First-principles data

monoclinic Rb2Mo3O10 (C2/c) / r2SCANh, of the electrons alone, at long wavelengths / optical anisotropy Δn: 0.076 / refraction index: 1.721
monoclinic Ga2Si2O7 (P21/c) / r2SCAN, of the electrons alone, at long wavelengths / optical anisotropy Δn: 0.033 / refraction index: 1.742
tetragonal HfGe2O6 (P42/mnm) / HSE06, of the electrons alone, at long wavelengths / optical anisotropy Δn: 0.106 / refraction index: 2.005
InB3O6 (C2) / r2SCANh, of the electrons alone, at long wavelengths / optical anisotropy Δn: 0.102 / refraction index: 1.608
monoclinic Al4TiO8 (C2/m) / r2SCANh, of the electrons alone, at long wavelengths / optical anisotropy Δn: 0.152 / refraction index: 1.832
orthorhombic Tb3GaO6 (Cmc21) / r2SCANh, of the electrons alone, at long wavelengths / optical anisotropy Δn: 0.035 / refraction index: 1.936
rhombohedral BaSr4O5 (R-3m) / r2SCANh, of the electrons alone, at long wavelengths / optical anisotropy Δn: 0.000 / refraction index: 1.863
cubic La3Ga5O12 (Ia-3d) / r2SCANh, of the electrons alone, at long wavelengths / optical anisotropy Δn: 0.000 / refraction index: 1.953
orthorhombic YCrO3 / HSE06, on the structure from r2SCAN+U, of the electrons alone, at long wavelengths / optical anisotropy Δn: 0.034 / refraction index: 2.144
Mg3V2O8 (Cmce) / r2SCAN, of the electrons alone, at long wavelengths / optical anisotropy Δn: 0.027 / refraction index: 1.886
zircon-type LuVO4 / r2SCANh, of the electrons alone, at long wavelengths / optical anisotropy Δn: 0.169 / refraction index: 1.984
monoclinic Cu2Ga2TeS3 (C2) / r2SCAN, of the electrons alone, at long wavelengths / optical anisotropy Δn: 0.028 / refraction index: 2.919